[PET-OMat-S (machine-learned potential)] Zr2Ga (P63/mmc), (10-10)-oriented surface, 8.3 Å film: surface energy per unit area = 1.75 J/m^2
[PBEsol] manganese antimonate (MnSb2O6) (P-31m), (11-20)-oriented surface, 5.2 Å film (remark: doubtful): surface energy per unit area = 0.87 J/m^2